Formula & Space group & Method & Result \\
\hline
SiAs$_4$Te$_7$ & No. 164 & r²SCAN+rVV10 & cell volume per atom 27.5 A^3/atom \\
Ti7TcO16 & C2/c & r²SCAN & bulk modulus B$_0$ 194 GPa \\